First-principles data

formula	symmetry	observed	method	longitudinal speed of sound in a polycrystal [km/s]	transverse speed of sound in a polycrystal [km/s]	elastic Debye temperature [K]
rock-salt InN	Fm3̄m	InN (P63mc): Debye temperature 660 K (298 K)	MACE-MPA-0 (machine-learned potential)	5.985	3.373	475.9